Calculated properties

Al3Zr [I4/mmm], randomly distributed Zr vacancies, D0_23 structure, 5.8 defects per 100 lattice sites, i.e. 23% of the Zr sublattice
functional: PBEsol
shortest Zr–Zr distance: 3.85 Å
d_min(Zr–Al): 2.77 Å
shortest Al–Al distance: 2.65 Å